Simulation summary

the gas-phase dissociation CHF2CF2CH2F⁺ → CHF2CFCH2F + F⁺, parent molecule: 1,1,2,2,3-pentafluoropropane; ωB97M-V//ωB97X-D3(BJ) (remark: not checked against measurements); dissociation energy at 0 K: 11.26 eV